Cd2GeO4 (I-42d) / DFT-r2SCAN / net magnetic moment μ 0.0 Bohr magnetons per atom
niobium(II) oxide (No. 221) / DFT-PBE / net magnetic moment μ 0.0 Bohr magnetons per atom
hafnium diantimonide (No. 129) / DFT-r2SCAN / net magnetic moment μ 0.0 Bohr magnetons per atom
zircon-type lanthanum(III) phosphate / DFT-r2SCAN / net magnetic moment μ 0.0 Bohr magnetons per atom